Simulation summary

formula  symmetry  system  theory  remark  result
the gas-phase reaction SiCl(CH3)3 + Si(O)(OSiH3)3 → SiCl(CH2)(CH3)2 + Si(OH)(OSiH3)3  -  second reactant: a molecular model of a non-bridging oxygen, which is an Si-O radical; surface modeled: silica  CCSD(T)//ωB97X-D3(BJ)  not checked against measurements  H(products) − H(reactants) at 298 K -91.0 kJ mol⁻¹
an isolated pair of neutral Cl and Ag atoms  -  lowest electronic state found  scalar-relativistic r²SCAN  -  highest occupied molecular orbital energy at a separation of 0.6 Å -3.08 eV; highest occupied molecular orbital energy at a separation of 0.7 Å -3.91 eV; highest occupied molecular orbital energy at a separation of 0.8 Å -5.78 eV; highest occupied molecular orbital energy at a separation of 0.9 Å -6.44 eV; highest occupied molecular orbital energy at a separation of 1 Å -6.78 eV; highest occupied molecular orbital energy at a separation of 1.1 Å -6.93 eV
hydrogenated amorphous Si network (H12Si108) in which 10% of the atoms are H  -  reaction Si-H + H2 → Si-H + H2 of one molecule with one Si-H bond, arithmetic mean across 3 typical bonds  rev-vdW-DF2 on r²SCAN+rVV10 geometries  barely checked against measurements; a learned potential made the glass; some cells of the glass have a lower form; probably about 0.2 eV too low, to judge by coupled cluster on molecules  transition-state energy relative to the gas-phase molecule and pristine glass 2.39 eV
adsorption system of SiHCl3 on hydroxylated Al2O3(0001) (α phase), 15.3 bridging OH nm^-2  -  intact molecule, surface coverage 0.73 nm^-2  r²SCAN+rVV10  not checked against measurements  energy of adsorption, negative when adsorption is favorable -0.48 eV
SiCl4/β-Si3N4(0001) adsorption system, bare surface  -  intact molecule, surface coverage 0.67 nm^-2  HSE06-D3//r²SCAN+rVV10  not checked against measurements; the surface is metastable, as it has a lower form; at best metastable, as a reacted form is lower in r2SCAN+rVV10  energy of adsorption, negative when adsorption is favorable -3.26 eV
dried amorphous SiO2, with strained, exposed Si and 1.4 free OH per nm²  -  surface Si atom (bonded to 3 O, and to N of the adsorbate; 1.4 Å below the adsorbate-free surface's top heavy atom) beside reacted SiH2(NEt2)2 (split into C4H12NSi (on O) and C4H10N (on Si)), coverage 0.69 per nm²  r²SCAN ΔSCF on r²SCAN+rVV10 geometries  its lab check passed, but had no case like this; one small patch, and a learned potential made the glass; the surface is metastable, as it has a lower form; other products may be lower  EB(Si 2p3/2) (adsorbate-free surface E_vac = 0, calibrated to one experimental line) 108.11 eV; ΔEB(Si 2p3/2) relative to the substrate line -0.71 eV; Si 2p3/2 XPS shift due to initial-state effects, measured from the substrate's own peak -0.52 eV; final-state contribution to the Si 2p3/2 core-level shift relative to the substrate peak -0.19 eV
hexagonal La2O3  P-3m1  vacancy of O, charge +1, spin 1/2, on the O site with 6 La at a mean 2.73 Å, about D3d symmetry, nucleus: La with 7 O at 2.35 to 2.75 Å, 3.82 Å from the atom with the most spin, mean of 6 alike  HSE06  the isotropic part lacks core polarization  lanthanum-139 principal hyperfine constant closest to zero 9.83 MHz; intermediate-magnitude principal value of the ¹³⁹La hyperfine tensor 9.90 MHz; ¹³⁹La A-tensor principal component (largest in magnitude) 10.4 MHz
clean TiN (100) facet  -  reaction HfCl4 → HfCl3* + Cl* at a full inhibitor layer of aniline (bound by aniline → C6H6N* + ½ H2; 4.5 per nm²), 1.78 nm² periodic slab model  r²SCAN+rVV10  not checked against measurements; from a constrained structure, not a true saddle; the inhibitors move aside, over an unknown barrier  ΔETS (vs. separated reactants) 0.85 eV; reaction barrier from the adsorbed state 1.24 eV; transition-state energy difference between the inhibited and uninhibited surfaces (inhibited − uninhibited, each at its best site) 2.90 eV
water-solvated [B(C6H5O2)(OH)2] complex  -  trigonal planar, singlet, ligand bound by 1 phenolic O, protonated at phenolic O; ligand, in any protonation state: catecholate  ωB97M-V/SMD//B3LYP-D4 with no outer waters  -  q_IAO(B) 0.99 e; intrinsic atomic orbital charge on the catecholate ligand -0.35 e; mean IAO charge of the hydroxo ligands -0.32 e; net atomic charge of the most positive H from IAO population analysis 0.429 e
bond scission in SiI3* yielding SiI2* + I* on Si-terminated TiSi(210) (axes chosen so that b < c < a)  -  -  rev-vdW-DF2  further bonds break past the saddle  Si-I separation at the saddle point for the dissociating bond 3.28 Å; magnitude of the TS imaginary frequency with the slab atoms held fixed 19 cm⁻¹; net charge on the adsorbate at the saddle point (Bader partitioning) -0.78 e; zero-point energy correction to the forward activation energy 0.00 eV
adsorbate-free Cu (111) facet  -  surface Cu atom (bonded to 9 Cu, and to Mo of the adsorbate; 0.1 Å below the adsorbate-free surface's top heavy atom; one of 2 alike) beside the adsorbed product of the step MoO2Cl* → MoO2* + Cl* (earlier: MoO2Cl2 dissociates at its bond to Cl), 1.14 nm⁻² coverage  RPBE ΔSCF on r²SCAN+rVV10 geometries  its lab check passed, but had no case like this; the product may have lower forms  Cu 2p3/2 core-level binding energy relative to EF (calibrated against one experimental peak) 932.95 eV; ΔEB(Cu 2p3/2) relative to the substrate line 0.14 eV
an O vacancy near the interface of amorphous Al2O3 on amorphous InGaZnO4  -  6.4 Å into the amorphous InGaZnO4 from interface 1, total charge 0, reaction: the O vacancy + H2 → 2 H on its cations  r²SCAN+rVV10  one path at one site in one model; an end point may not be fully relaxed; not checked against measurements  initial-state energy relative to the isolated neutral site and gas-phase H2 0.32 eV